{"formula": "MoH2Cp2 adsorbed on Mo(110)", "xc": "rev-vdW-DF2", "remark": "some starts fell apart, so it may be short-lived", "maximum Mo-H bond length within the adsorbate [Å]": 1.84}